Relaxed structures from a DFT study of atomic Zn adsorbed on Rh(111) precovered with 15.9 Zn per nm²

They can include metastable forms and reference structures, such as a clean host or a free molecule. Learned potentials proposed many of the starting structures, and made any amorphous part.

A slab (Rh100Zn26), relaxed in rev-vdW-DF2 with the first 50 atoms held:
126
Lattice="13.4753 0 0 -6.7377 11.67 0 0 0 25" pbc="T T F"
Rh 0 1.556 6
Rh 2.695 1.556 6
Rh 5.39 1.556 6
Rh 8.085 1.556 6
Rh 10.78 1.556 6
Rh -1.347 3.89 6
Rh 1.348 3.89 6
Rh 4.043 3.89 6
Rh 6.738 3.89 6
Rh 9.433 3.89 6
Rh -2.695 6.224 6
Rh 0 6.224 6
Rh 2.695 6.224 6
Rh 5.39 6.224 6
Rh 8.085 6.224 6
Rh -4.043 8.558 6
Rh -1.347 8.558 6
Rh 1.348 8.558 6
Rh 4.043 8.558 6
Rh 6.738 8.558 6
Rh -5.39 10.892 6
Rh -2.695 10.892 6
Rh 0 10.892 6
Rh 2.695 10.892 6
Rh 5.39 10.892 6
Rh 1.348 0.778 8.2
Rh 4.043 0.778 8.2
Rh 6.738 0.778 8.2
Rh 9.433 0.778 8.2
Rh 12.128 0.778 8.2
Rh 0 3.112 8.2
Rh 2.695 3.112 8.2
Rh 5.39 3.112 8.2
Rh 8.085 3.112 8.2
Rh 10.78 3.112 8.2
Rh -1.347 5.446 8.2
Rh 1.348 5.446 8.2
Rh 4.043 5.446 8.2
Rh 6.738 5.446 8.2
Rh 9.433 5.446 8.2
Rh -2.695 7.78 8.2
Rh 0 7.78 8.2
Rh 2.695 7.78 8.2
Rh 5.39 7.78 8.2
Rh 8.085 7.78 8.2
Rh -4.043 10.114 8.2
Rh -1.347 10.114 8.2
Rh 1.348 10.114 8.2
Rh 4.043 10.114 8.2
Rh 6.738 10.114 8.2
Rh -1.345 2.333 10.366
Rh 1.35 2.332 10.364
Rh 4.045 2.333 10.366
Rh 6.741 2.333 10.368
Rh 9.435 2.333 10.368
Rh -2.692 4.667 10.367
Rh 0.003 4.671 10.374
Rh 2.697 4.671 10.373
Rh 5.392 4.667 10.367
Rh 8.088 4.666 10.368
Rh -4.04 7.001 10.366
Rh -1.341 6.999 10.374
Rh 1.35 7.001 10.371
Rh 4.042 6.999 10.373
Rh 6.74 7 10.366
Rh -5.388 9.336 10.364
Rh -2.693 9.335 10.364
Rh 0.006 9.333 10.374
Rh 2.694 9.332 10.374
Rh 5.393 9.335 10.364
Rh -6.735 11.668 10.364
Rh -4.041 11.668 10.364
Rh -1.345 11.669 10.366
Rh 1.35 11.668 10.367
Rh 4.045 11.669 10.366
Rh -0.003 1.555 12.58
Rh 2.692 1.555 12.579
Rh 5.387 1.558 12.582
Rh 8.082 1.558 12.584
Rh 10.777 1.558 12.583
Rh -1.352 3.888 12.582
Rh 1.344 3.881 12.576
Rh 4.041 3.889 12.581
Rh 6.735 3.891 12.584
Rh 9.429 3.892 12.584
Rh -2.701 6.226 12.582
Rh -0.002 6.226 12.602
Rh 2.691 6.226 12.602
Rh 5.391 6.226 12.581
Rh 8.082 6.226 12.582
Rh -4.048 8.561 12.579
Rh -1.36 8.565 12.578
Rh 1.345 8.558 12.602
Rh 4.048 8.566 12.576
Rh 6.737 8.561 12.579
Rh -5.393 10.894 12.58
Rh -2.7 10.895 12.579
Rh -0.005 10.897 12.582
Rh 2.694 10.897 12.582
Rh 5.389 10.896 12.58
Zn 1.345 0.775 14.724
Zn 4.039 0.779 14.726
Zn 6.734 0.787 14.727
Zn 9.43 0.787 14.727
Zn 12.126 0.779 14.726
Zn -0.014 3.091 14.724
Zn 2.703 3.091 14.723
Zn 5.393 3.11 14.727
Zn 8.082 3.114 14.727
Zn 10.772 3.11 14.727
Zn -1.371 5.436 14.718
Zn 1.345 5.372 14.712
Zn 4.061 5.436 14.717
Zn 6.741 5.445 14.727
Zn 9.424 5.445 14.727
Zn -2.724 7.784 14.724
Zn -0.069 7.82 14.712
Zn 2.758 7.82 14.712
Zn 5.413 7.784 14.723
Zn 8.082 7.783 14.726
Zn -4.05 10.118 14.724
Zn -1.365 10.137 14.724
Zn 1.344 10.14 14.718
Zn 4.054 10.137 14.724
Zn 6.739 10.118 14.724
Zn 1.346 7.003 16.78

A slab (Rh100Zn26), relaxed in rev-vdW-DF2 with the first 50 atoms held:
126
Lattice="13.4753 0 0 -6.7377 11.67 0 0 0 25" pbc="T T F"
Rh 0 1.556 6
Rh 2.695 1.556 6
Rh 5.39 1.556 6
Rh 8.085 1.556 6
Rh 10.78 1.556 6
Rh -1.347 3.89 6
Rh 1.348 3.89 6
Rh 4.043 3.89 6
Rh 6.738 3.89 6
Rh 9.433 3.89 6
Rh -2.695 6.224 6
Rh 0 6.224 6
Rh 2.695 6.224 6
Rh 5.39 6.224 6
Rh 8.085 6.224 6
Rh -4.043 8.558 6
Rh -1.347 8.558 6
Rh 1.348 8.558 6
Rh 4.043 8.558 6
Rh 6.738 8.558 6
Rh -5.39 10.892 6
Rh -2.695 10.892 6
Rh 0 10.892 6
Rh 2.695 10.892 6
Rh 5.39 10.892 6
Rh 1.348 0.778 8.2
Rh 4.043 0.778 8.2
Rh 6.738 0.778 8.2
Rh 9.433 0.778 8.2
Rh 12.128 0.778 8.2
Rh 0 3.112 8.2
Rh 2.695 3.112 8.2
Rh 5.39 3.112 8.2
Rh 8.085 3.112 8.2
Rh 10.78 3.112 8.2
Rh -1.347 5.446 8.2
Rh 1.348 5.446 8.2
Rh 4.043 5.446 8.2
Rh 6.738 5.446 8.2
Rh 9.433 5.446 8.2
Rh -2.695 7.78 8.2
Rh 0 7.78 8.2
Rh 2.695 7.78 8.2
Rh 5.39 7.78 8.2
Rh 8.085 7.78 8.2
Rh -4.043 10.114 8.2
Rh -1.347 10.114 8.2
Rh 1.348 10.114 8.2
Rh 4.043 10.114 8.2
Rh 6.738 10.114 8.2
Rh 10.783 -0.001 10.365
Rh -1.347 2.334 10.363
Rh 1.351 2.331 10.367
Rh 4.045 2.332 10.367
Rh 6.739 2.331 10.367
Rh 9.437 2.334 10.364
Rh -2.693 4.665 10.364
Rh 0.002 4.666 10.365
Rh 2.698 4.667 10.366
Rh 5.393 4.666 10.366
Rh 8.088 4.666 10.364
Rh -4.039 7.002 10.367
Rh -1.346 7.002 10.367
Rh 1.35 7.001 10.366
Rh 4.045 7 10.366
Rh 6.74 7.001 10.366
Rh -5.387 9.335 10.367
Rh -2.693 9.339 10.374
Rh 0.002 9.335 10.366
Rh 2.698 9.334 10.366
Rh 5.393 9.334 10.366
Rh -6.734 11.669 10.368
Rh -4.036 11.666 10.373
Rh -1.349 11.666 10.374
Rh 1.348 11.668 10.367
Rh -0.006 1.56 12.58
Rh 2.689 1.561 12.581
Rh 5.391 1.561 12.58
Rh 8.086 1.56 12.58
Rh 10.777 1.558 12.58
Rh -1.351 3.891 12.58
Rh 1.343 3.893 12.579
Rh 4.04 3.894 12.583
Rh 6.737 3.894 12.58
Rh 9.43 3.892 12.581
Rh -2.698 6.222 12.58
Rh -0.003 6.223 12.579
Rh 2.692 6.226 12.582
Rh 5.387 6.226 12.582
Rh 8.082 6.223 12.58
Rh -4.047 8.555 12.58
Rh -1.35 8.555 12.58
Rh 1.347 8.559 12.583
Rh 4.04 8.56 12.582
Rh 6.733 8.559 12.583
Rh -5.398 10.895 12.581
Rh -2.698 10.894 12.625
Rh 0.002 10.896 12.58
Rh 2.694 10.895 12.579
Rh 5.385 10.895 12.579
Zn 1.331 0.788 14.716
Zn 6.748 0.787 14.716
Zn 9.435 0.782 14.723
Zn 12.12 0.782 14.724
Zn 4.04 0.858 14.709
Zn -0.008 3.116 14.724
Zn 2.68 3.137 14.723
Zn 5.399 3.137 14.724
Zn 8.087 3.116 14.723
Zn 10.778 3.114 14.723
Zn -1.35 5.442 14.723
Zn 1.344 5.447 14.725
Zn 6.735 5.447 14.725
Zn 9.43 5.442 14.723
Zn 4.04 5.453 14.725
Zn -2.698 7.767 14.716
Zn 0.012 7.76 14.723
Zn 2.697 7.779 14.725
Zn 5.382 7.779 14.725
Zn 8.068 7.76 14.724
Zn -4.113 10.077 14.709
Zn -1.283 10.077 14.708
Zn 1.371 10.114 14.723
Zn 4.04 10.116 14.725
Zn 6.708 10.114 14.723
Zn -2.699 10.895 16.801
